Simulation summary

[PBEsol on HSE06 geometries] beta-Ga2O3 in C2/m, Cl on O's site next to Mg on Ga's site, charge +1, spin 1/2, on the O site with 3 Ga at a mean 1.91 Å and the Ga site with 6 O at a mean 2.00 Å, about C1 symmetry, nucleus: Ga with 6 O at 1.93 to 2.09 Å, 2.09 Å from the atom with the most spin (remark: the isotropic part lacks core polarization): isotropic ⁶⁹Ga hyperfine coupling a = -41.3 MHz, axial ⁶⁹Ga hyperfine coupling b (A∥ = a + 2b) = -0.45 MHz
[HSE06] wurtzite GaN in P63mc, Tc on Ga's site, charge +1, spin 1/2, about Cs symmetry, nucleus: Ga with 4 N at 1.92 to 2.01 Å, 3.12 Å from the atom with the most spin (remark: the isotropic part lacks core polarization): isotropic ⁶⁹Ga hyperfine coupling a = 82.7 MHz, axial ⁶⁹Ga hyperfine coupling b (A∥ = a + 2b) = 6.35 MHz